Calculated properties

[ωB97M-V//r²SCAN+rVV10] ZrCp(NMe2)3 adsorbed on α-quartz SiO2(0001) with 9.7 geminal silanols per nm², molecular adsorption, coverage 0.70 nm⁻² (remark: the same calculation in r2SCAN+rVV10 missed its lab check): Ead (negative values indicate attraction to the surface) = -0.87 eV
[RPBE//rev-vdW-DF2] SiI2 adsorbed on Mo(111) (remark: the same calculation in rev-vdW-DF2 missed its lab check): adsorption energy, with more negative values meaning stronger binding = -3.11 eV, energy of formation from HI(g), SiH4(g) and H2(g) = -3.14 eV
[RPBE-D3//r²SCAN+rVV10] CH4 on Si(100)-(2×1) bearing a NH2–H pair on every dimer in the same-side (non-alternating) arrangement along the row, molecular adsorption, coverage 0.85 nm⁻² (remark: not checked against measurements): Ead (negative values indicate attraction to the surface) = -0.15 eV
[rev-vdW-DF2//r²SCAN+rVV10] EtSH adsorbed on hydroxylated α-Al2O3(0001), with 15.3 bridging OH per nm², molecular adsorption, coverage 0.73 nm⁻² (remark: not checked against measurements): Ead (negative values indicate attraction to the surface) = -0.53 eV
[r²SCAN+rVV10] Si(nPr)(OMe)3 adsorbed on β-Si3N4(0001) with 6.0 F and 6.0 NH per nm², molecular adsorption, coverage 0.67 nm⁻² (remark: not checked against measurements): Ead (negative values indicate attraction to the surface) = -0.83 eV
[ωB97M-V//r²SCAN+rVV10] CF4 adsorbed on amorphous HfO2 with 6.7 OH per nm², coverage 0.84 per nm², intact (remark: not checked against measurements; one small patch, and a learned potential made the glass): Ead (negative values indicate attraction to the surface) = -0.38 eV
[rev-vdW-DF2] SiI3OCH(CH2N(CH3)2)(CH3) on Ni/Si-terminated NiSi(111) (remark: this method missed its lab check): adsorption energy, with more negative values meaning stronger binding = -1.80 eV, formation energy (against CH4(g), NH3(g), H2O(g), SiH4(g), HI(g) and H2(g)) = -0.16 eV
[rev-vdW-DF2//r²SCAN+rVV10] ClF3 on the hydroxylated (001) facet of anatase-phase TiO2 carrying 4.7 terminal OH groups per nm², molecular adsorption, coverage 0.78 nm⁻² (remark: not checked against measurements; partly dissociated, with a bond stretched by over 18%; the real surface's reconstruction is left out): Ead (negative values indicate attraction to the surface) = -0.89 eV